Computed values

Formula & Case & Theory & Remark & in-plane surface stress τ in the direction of the 5.22 Å cell vector (positive in tension) [N/m] & Surface stress component perpendicular to the 5.22 Å axis (positive in tension) [N/m] & Shear surface stress along the 5.22 Å cell edge (absolute value) [N/m] \\
\hline
free-standing (011) slab of polar orthorhombic (Pca21) HfO$_2$ with 8 cation layers & polar c axis, OH⁻ groups added to the positive face and H⁺ ions to the negative face, 1 of each per 37 Å² surface cell & r2SCAN+rVV10 & not checked against measurements & -0.26 & 4.03 & 0.09 \\